r²SCAN+rVV10 gives the NaCl(100)/ZrS$_3$(001) interface a work of separation W$_{sep}$ of 0.209 J/m², a smallest cross-interface atomic separation of 3.35 Å and an interface dipole potential of 0.00114 eV. r²SCAN+rVV10 predicts that the Cs(110)/NdCd(110) interface has a work of separation W$_{sep}$ of 0.586 J/m², a smallest cross-interface atomic separation of 3.74 Å and a work function of Cs minus that of NdCd of -1.45 eV.